Computed values

Formula	Symmetry	Theory	Result
K3U2ZrO9	P3m1	r2SCAN+U	distance to the next valence band of its spin 1.11 eV; distance to the valence top of the other spin 1.07 eV
TaVO4	Cmmm	r2SCAN+U	distance to the next valence band of its spin 0.26 eV
CaPdO(AsO4)	P-1	r2SCAN	distance to the next valence band of its spin 0.06 eV
NaFe(SeO4)2	C2/m	r2SCAN+U	distance to the next valence band of its spin 0.11 eV
RbNaOs2O8	C2/m	r2SCAN	distance to the next valence band of its spin 0.00 eV
Ba2Cu2PaSe5	C2/m	r2SCAN+rVV10	distance to the next valence band of its spin 0.61 eV
CsCeSnSe3	P2_1/m	r2SCAN+rVV10	distance to the next valence band of its spin 0.00 eV; distance to the valence top of the other spin 0.85 eV
Ac6NpO12	R-3	r2SCAN	distance to the next valence band of its spin 0.31 eV; distance to the valence top of the other spin 0.33 eV
AgCl2	C2/m	r2SCAN+rVV10	distance to the next valence band of its spin 0.14 eV
Rb2BaOs2O7	I4/mmm	r2SCAN	distance to the next valence band of its spin 0.00 eV
Ra2Mn(OH)6	P2_1/c	r2SCAN+U	distance to the next valence band of its spin 0.58 eV
BaCoN3	C2/m	r2SCAN	distance to the next valence band of its spin 0.00 eV
Ag2NiF8	P21/c	r2SCAN+U	distance to the next valence band of its spin 0.05 eV
SrCr2(SeO3)4	P2/m	r2SCAN+U	distance to the next valence band of its spin 0.00 eV
CsRhF6	R-3	r2SCAN	distance to the next valence band of its spin 0.52 eV
CrPaSiO6	P-31c	r2SCAN+U	distance to the next valence band of its spin 0.19 eV
Ca3O2(AsO4)	Cmc2_1	r2SCAN	distance to the next valence band of its spin 0.02 eV
CuP3O9	Cc	r2SCAN	distance to the next valence band of its spin 0.05 eV; distance to the valence top of the other spin 0.08 eV
Li2AgP4O12	P-1	r2SCAN	distance to the next valence band of its spin 0.79 eV
Gd2H2I3Cl	P3m1	r2SCAN+rVV10	distance to the next valence band of its spin 0.05 eV
BaLaCuCmO5	Cmmm	r2SCAN	distance to the next valence band of its spin 0.21 eV
EuTmCuS3	Cmcm	r2SCAN	distance to the next valence band of its spin 0.00 eV; distance to the valence top of the other spin 1.34 eV
Ag2IrCl2F4	P-1	r2SCAN	distance to the next valence band of its spin 0.32 eV
Sr2BiAmO6	P21/c	r2SCAN	distance to the next valence band of its spin 0.04 eV